DFT results

According to revTPSS, In4Pd4BiSb3 (P-43m) (remark: doubtful: it includes the strain energy of another functional's geometry) has a formation energy per atom of -0.32 eV atom⁻¹.

At the DFT (PBEsol) level, Mo4CoSi (I422) shows a formation energy per atom of -0.21 eV atom⁻¹.

At the rev-vdW-DF2 level, SrLi2GeS2Se2 (C2) shows a formation energy per atom of -1.27 eV atom⁻¹.

At the PET-OMAD-S (machine-learned potential) level, MgZnSn2P3Sb (P1) shows a formation energy per atom of -0.16 eV atom⁻¹.

At the PET-MAD-S 1.6 (machine-learned potential) level, Ti2Si2TeSe (P4mm) (remark: doubtful: it relaxed to a cell whose proportions differ from the given one's by over 8%) shows a formation energy per atom of -0.82 eV atom⁻¹.

According to vdW-DF-C09, CdZn4S3Te2 (Imm2) has a formation energy per atom of -0.58 eV atom⁻¹.

At the DFT (r2SCAN) level, Ti3VSi4 (Pmmm) shows a formation energy per atom of -0.47 eV atom⁻¹.

At the hybrid DFT (HSE06) level, Mg3Cu2ZnSi2 (P3m1) shows a formation energy per atom of 0.00 eV atom⁻¹.

According to RPA@r2SCAN, LiMgBO3 (lithium magnesium borate) (P-1) has a formation energy per atom of -2.77 eV atom⁻¹.

At the hybrid DFT (HSE06) level, Mg2NiAg (Fm-3m) (remark: doubtful: it includes the strain energy of another functional's geometry) shows a formation energy per atom of -0.15 eV atom⁻¹.

According to SCAN+rVV10, Ta3NbV2N6 (P-6) has a formation energy per atom of -1.29 eV atom⁻¹.

According to optB88-vdW, Zr2ZnN (R-3m) has a formation energy per atom of -1.10 eV atom⁻¹.